FeAl4N5 (I-4, No. 82), temperature: 300 by Boltzmann equation in r²SCAN (remark: without scattering by spins) → mean lattice thermal conductivity at 300 K by the Boltzmann equation in r2SCAN 114.14 W/(m K), lattice thermal conductivity in its worst direction at 300 K by the Boltzmann equation in r2SCAN 112.45 W/(m K), ratio of the best direction's lattice thermal conductivity to the worst's at 300 K by the Boltzmann equation in r2SCAN 1.02
Be2SiO4 (I-4, No. 82), temperature: 300 by Boltzmann equation in r²SCAN → mean lattice thermal conductivity at 300 K by the Boltzmann equation in r2SCAN 82.98 W/(m K), lattice thermal conductivity in r2SCAN at 300 K in the worst direction 77.3 W/(m K), ratio of the best direction's lattice thermal conductivity to the worst's at 300 K by the Boltzmann equation in r2SCAN 1.11, mean width of the phonons, as a share of their frequency, at 300 K by the Boltzmann equation in r2SCAN 0.33 %, share of the lattice thermal conductivity that is tunnelling between modes at 300 K by the Boltzmann equation in r2SCAN 0.13 %
ZnIn2GeN4 (Pc, No. 7), temperature: 300, grain: 20 by Boltzmann equation in r²SCAN+rVV10 → mean lattice thermal conductivity at 300 K by the Boltzmann equation in r2SCAN 36.50 W/(m K), lattice thermal conductivity in its worst direction at 300 K by the Boltzmann equation in r2SCAN 32.05 W/(m K), ratio of the best direction's lattice thermal conductivity to the worst's at 300 K by the Boltzmann equation in r2SCAN 1.28, mean width of the phonons, as a share of their frequency, at 300 K by the Boltzmann equation in r2SCAN 0.40 %, share of the lattice thermal conductivity that is tunnelling between modes at 300 K by the Boltzmann equation in r2SCAN 0.31 %, mean lattice thermal conductivity in r2SCAN with dispersion forces at 300 K in grains of 20 nm 5.1 W/(m K)
Tl2Pb4Mg3Ge4S16 (I-42d, No. 122), temperature: 300 by Boltzmann equation in r²SCAN → mean lattice thermal conductivity at 300 K by the Boltzmann equation in r2SCAN 0.34 W/(m K), lattice thermal conductivity in its worst direction at 300 K by the Boltzmann equation in r2SCAN 0.33 W/(m K), ratio of the best direction's lattice thermal conductivity to the worst's at 300 K by the Boltzmann equation in r2SCAN 1.03, mean width of the phonons, as a share of their frequency, in r2SCAN at 300 K 7.8 %, share of the lattice thermal conductivity that is tunnelling between modes in r2SCAN at 300 K 74 %